Computed values

1. borophosphosilicate glass with three B and two P to 14 Si (modelled as Si28B6P4O75), one CO molecule, at one cell's bottleneck, in a ring of 5 Si, 1 B, 1 P and 7 O atoms, centred 2.26 Å from the nearest atom of the undisturbed glass, closest contact C to B 2.58 Å: r2SCAN+rVV10 (remark: the glass is a bond-switching model) length of the hop over the barrier 7.1 Å, largest net move of an atom of the glass in the hop over the barrier 0.1 Å, barrier of that single hop from its shallower side (at coarser settings) 0.89 eV, barrier of that single hop from its deeper side (at coarser settings) 0.89 eV
2. a-C:H with 36 at.% H (modeled as C$_{96}$H$_{54}$), one CH4 molecule, at one supercell's bottleneck, with a closest H–H contact of 1.38 Å and its centre 1.52 Å from the nearest atom of the empty host: r2SCAN+rVV10 (remark: the glass is a bond-switching model) length of the hop over the barrier 6.6 Å, largest net move of an atom of the glass in the hop over the barrier 0.3 Å, barrier of that single hop from its shallower side (at coarser settings) 3.30 eV, barrier of that single hop from its deeper side (at coarser settings) 4.12 eV
3. densified a-SiO$_{2}$, one H2O molecule, closest guest–host pair H···O at 1.87 Å, in one cell's bottleneck, bounded by a ring of 10 Si plus 10 O and centred 2.01 Å from the nearest atom of the glass without the guest: r2SCAN+rVV10 (remark: the glass is a bond-switching model; a lower path may be missing) length of the hop over the barrier 2.0 Å, largest net move of an atom of the glass in the hop over the barrier 0.5 Å, barrier of that single hop from its shallower side (at coarser settings) 0.16 eV, barrier of that single hop from its deeper side (at coarser settings) 0.22 eV
4. glassy Si$_{2}$N$_{2}$O, one H2 molecule, at one supercell's bottleneck, ringed by 5 Si, 3 N and 2 O atoms and centred 1.5 Å from the nearest atom of the empty host, with a closest H–O contact of 1.89 Å: r2SCAN+rVV10 (remark: a learned potential made the glass) length of the hop over the barrier 3.6 Å, largest net move of an atom of the glass in the hop over the barrier 0.2 Å, barrier of that single hop from its shallower side (at coarser settings) 0.59 eV, barrier of that single hop from its deeper side (at coarser settings) 1.32 eV
5. organosilicate glass (SiCOH) with two methyl groups to three Si (modelled as Si27C18O45H54), one Xe atom, at one cell's bottleneck, centred 1.74 Å from the nearest atom of the undisturbed glass, closest contact Xe to H 2.88 Å: r2SCAN+rVV10 (remark: the glass is a bond-switching model; the top is approximate, as no saddle converged) length of the hop over the barrier 3.1 Å, largest net move of an atom of the glass in the hop over the barrier 1.9 Å, barrier of that single hop from its shallower side (at coarser settings) 0.01 eV, barrier of that single hop from its deeper side (at coarser settings) 0.39 eV
6. organosilicate glass (SiCOH) with 25% of its bridges as Si-CH$_{2}$-Si (Si$_{32}$C$_{16}$O$_{48}$H$_{32}$ model), one He atom, at one supercell's bottleneck, ringed by 7 Si, 1 C and 6 O atoms and centred 2.03 Å from the nearest atom of the empty host, with a closest He–O contact of 2.25 Å: r2SCAN+rVV10 (remark: the glass is a bond-switching model) length of the hop over the barrier 4.4 Å, largest net move of an atom of the glass in the hop over the barrier 0.4 Å, barrier of that single hop from its shallower side (at coarser settings) 0.28 eV, barrier of that single hop from its deeper side (at coarser settings) 0.38 eV
7. amorphous SiBCN (hydrogen content 8 at.%, cell composition Si$_{28}$B$_{24}$N$_{54}$C$_{8}$H$_{10}$), one Kr atom, bottleneck in one amorphous cell, ringed by 4 Si, 3 B and 7 N atoms, centred 1.6 Å from the closest atom of the unperturbed matrix, shortest contact d(Kr–B) = 2.17 Å: r2SCAN+rVV10 (remark: the glass is a bond-switching model) length of the hop over the barrier 6.4 Å, largest net move of an atom of the glass in the hop over the barrier 1.4 Å, barrier of that single hop from its shallower side (at coarser settings) 3.53 eV, barrier of that single hop from its deeper side (at coarser settings) 3.72 eV